Computed values

1. AgPtF6 [#2]: r2SCAN (remark: may be too low, without LO-TO splitting) highest phonon frequency 614 cm-1